First-principles data

r2SCAN predicts that BaRhRuSn2 (P4/nmm, no. 129) has an optical reflectivity at a wavelength of 589 nm of 57.74 %, an optical extinction coefficient at a wavelength of 589 nm of 3.226, a refractive index at 193 nm of 1.788 and an optical extinction coefficient at a wavelength of 193 nm of 1.620.
revPBE0 predicts that HIrS2 (Pmn21, no. 31) (remark: doubtful) has an optical reflectivity at a wavelength of 589 nm of 28.12 %, a refractive index at 589 nm of 3.258 and an optical extinction coefficient at a wavelength of 589 nm of 0.000.
rev-vdW-DF2 predicts that ordered SnS0.5Te0.5 (Amm2, no. 38) has an optical reflectivity at a wavelength of 589 nm of 57.84 %, a refractive index at 589 nm of 3.900, an optical extinction coefficient at a wavelength of 589 nm of 3.604, a refractive index at 193 nm of 0.998 and an optical extinction coefficient at a wavelength of 193 nm of 1.710.
r2SCAN gives CaYSe2 (R-3m, no. 166) (+1.5% equibiaxial strain in (0001)) an optical reflectivity at a wavelength of 589 nm of 7.374 %, a refractive index at 589 nm of 1.173, an optical extinction coefficient at a wavelength of 589 nm of 0.586, a refractive index at 193 nm of 2.447 and an optical extinction coefficient at a wavelength of 193 nm of 1.830.
rMS-RPBEl predicts that Hf4InC2Sb (P-6m2, no. 187) has an optical reflectivity at a wavelength of 589 nm of 49.31 %, a refractive index at 589 nm of 2.855, an optical extinction coefficient at a wavelength of 589 nm of 2.769, a refractive index at 193 nm of 1.740 and an optical extinction coefficient at a wavelength of 193 nm of 2.327.
Experimentally, unstrained PbO2 (plattnerite, rutile type, P42/mnm) has a refractive index of 2.3 (at 589 nm, mean). PBEsol gives beta-lead(IV) oxide (P42/mnm, no. 136) (biaxially strained by +3% in the (001) plane, cell otherwise fixed) an optical reflectivity at a wavelength of 589 nm of 22.89 %, a refractive index at 589 nm of 2.579, an optical extinction coefficient at a wavelength of 589 nm of 0.754, a refractive index at 193 nm of 2.075 and an optical extinction coefficient at a wavelength of 193 nm of 0.968.
HSE06+BSE predicts that Lu2TaNbO8 (P2, no. 3) has an optical reflectivity at a wavelength of 589 nm of 13.76 % and a refractive index at 589 nm of 2.179.
PBEsol predicts that Pt5NiCu4 (P4/mmm) has an optical reflectivity at a wavelength of 589 nm of 68.57 %, a refractive index at 589 nm of 2.041, an optical extinction coefficient at a wavelength of 589 nm of 4.090, a refractive index at 193 nm of 1.431 and an optical extinction coefficient at a wavelength of 193 nm of 1.641.
Experiment gives unstrained SnTe (rock salt, Fm-3m) a refractive index of 6.5 (300 K). TM gives rock-salt tin(II) telluride (Fm-3m, no. 225) (+1% [111] uniaxial strain) an optical reflectivity at a wavelength of 589 nm of 70.90 %, a refractive index at 589 nm of 3.069, an optical extinction coefficient at a wavelength of 589 nm of 5.062, a refractive index at 193 nm of 1.301 and an optical extinction coefficient at a wavelength of 193 nm of 2.256.
PBEsol gives TiCoSi (Pnma, no. 62) (-1% [100] uniaxial strain) an optical reflectivity at a wavelength of 589 nm of 56.62 %, a refractive index at 589 nm of 3.589, an optical extinction coefficient at a wavelength of 589 nm of 3.469, a refractive index at 193 nm of 1.715 and an optical extinction coefficient at a wavelength of 193 nm of 1.833.
r2SCAN gives YWAs3 (P21/m, no. 11) (-1.5% equibiaxial strain in (001)) an optical reflectivity at a wavelength of 589 nm of 38.48 %, a refractive index at 589 nm of 2.698, an optical extinction coefficient at a wavelength of 589 nm of 1.967, a refractive index at 193 nm of 1.558 and an optical extinction coefficient at a wavelength of 193 nm of 1.639.
r2SCAN predicts that Cd3SnF2 (Cmcm, no. 63) (at 1 gigapascals) has an optical reflectivity at a wavelength of 589 nm of 56.99 %, a refractive index at 589 nm of 1.821, an optical extinction coefficient at a wavelength of 589 nm of 2.996, a refractive index at 193 nm of 0.728 and an optical extinction coefficient at a wavelength of 193 nm of 1.332.
mBEEF gives W3Pb (Pm-3n, no. 223) (+1.5% equibiaxial strain in (111)) an optical reflectivity at a wavelength of 589 nm of 55.94 %, a refractive index at 589 nm of 4.628, an optical extinction coefficient at a wavelength of 589 nm of 3.215, a refractive index at 193 nm of 1.825 and an optical extinction coefficient at a wavelength of 193 nm of 2.446.
HLE17 gives 2H-tungsten telluride (P63/mmc, no. 194) (-1.5% [11-20] uniaxial strain) an optical reflectivity at a wavelength of 589 nm of 44.07 %, a refractive index at 589 nm of 4.274, an optical extinction coefficient at a wavelength of 589 nm of 1.658, a refractive index at 193 nm of 1.477 and an optical extinction coefficient at a wavelength of 193 nm of 1.732.
r2SCAN predicts that rhombohedral perovskite LaCuO3 (+1% [11-20] uniaxial strain) has an optical reflectivity at a wavelength of 589 nm of 43.83 %, a refractive index at 589 nm of 1.235, an optical extinction coefficient at a wavelength of 589 nm of 1.949, a refractive index at 193 nm of 1.975 and an optical extinction coefficient at a wavelength of 193 nm of 1.026.
PBEsol gives Fe2Cu3Ge (P63/mmc, no. 194) an optical reflectivity at a wavelength of 589 nm of 60.03 %, a refractive index at 589 nm of 2.697, a refractive index at 193 nm of 1.450 and an optical extinction coefficient at a wavelength of 193 nm of 1.971.